Crystal; Case; Method; Remark; log10 uptake-rate ratio, Cu(111) over HfO2, at 250 °C (lower bound); log10 uptake-rate ratio, Cu(111) over HfO2, at 400 °C (lower bound); log10 uptake-rate ratio, Cu(111) over HfO2, at 550 °C (lower bound); Upper bound for the uptake rate on Cu(111) relative to that on HfO2, as log10, at 250 °C; Upper bound for the uptake rate on Cu(111) relative to that on HfO2, as log10, at 400 °C; Upper bound for the uptake rate on Cu(111) relative to that on HfO2, as log10, at 550 °C
clean Cu(111) compared with amorphous HfO2 with an OH density of 6.7 nm⁻²; "initial uptake of MoO2Cl2 after the inhibitor pyridine (100 Pa; a layer with a one-molecule gap in each cell wherever it stays), at 10 Pa precursor"; transition-state theory on optB88-vdW//r²SCAN+rVV10 (no better than guessing on published processes); "r2SCAN+rVV10 missed its lab check on sticking probabilities; first steps on ideal surfaces, not a film's selectivity; one patch of a glass that a learned potential made; the limits are for a further step that takes 1 s or no time; this approach missed its lab check on selectivity"; -5.7; -8.2; -9.6; 0.0; -0.1; -0.3